DFT results

## pristine (100) surface of TiN, tetrakis(dimethylamido)molybdenum adsorbed on a full inhibitor layer of butanethiol (bound by BuSH → C4H9S* + ½ H2; 5.6 per nm²), less one molecule per cell,, 1.78 nm² cell
optB88-vdW//r2SCAN+rVV10 results
remark: not checked against measurements; its electronic state is in doubt; the reference layer relaxed to a lower form
molecular adsorption energy (negative if bound): -0.95 eV

## amorphous HfO2 with 6.7 OH/nm², dimethylbis(methylcyclopentadienyl)hafnium adsorbed on a full inhibitor layer of acetic acid (bound by AcOH + OH* → C2H3O2* + H2O; 6.7 per nm²), less one molecule per cell,, 1.19 nm² cell
rev-vdW-DF2//r2SCAN+rVV10 results
remark: not checked against measurements; one patch of a glass that a learned potential made
molecular adsorption energy (negative if bound): -0.69 eV

## clean Mo(110) surface, MoCl5 adsorbed on a full inhibitor layer of (dimethylamino)trimethylsilane (bound by SiMe3(NMe2) → SiC5H14N* + ½ H2; 2.0 per nm²), 1.54 nm² cell
rev-vdW-DF2//r2SCAN+rVV10 results
remark: not checked against measurements; the inhibitors move aside, over an unknown barrier
molecular adsorption energy (negative if bound): -2.94 eV

## β-Si3N4(0001) with 6.0 OH and 6.0 NH per nm², tricarbonyl(2,3-dimethylbutadiene)ruthenium adsorbed, 1.50 nm² cell
r2SCAN+rVV10 results
remark: not checked against measurements; the slab has a lower form
molecular adsorption energy (negative if bound): -0.69 eV